DFT results

Compound	System	Theory	Remark	Binding energy offset of the titanium 2p3/2 photoemission peak from the substrate's own peak [eV]
bare TiN(100)	surface Ti atom (bonded to 5 N, and to Cl of the adsorbate; 0.1 Å below the adsorbate-free surface's top heavy atom; one of 3 alike) beside the adsorbed product of the step ZrCl4 → ZrCl3* + Cl*, coverage 0.86 per nm²	RPBE ΔSCF on r²SCAN+rVV10 geometries	its lab check passed, but had no case like this; the product may have lower forms	0.05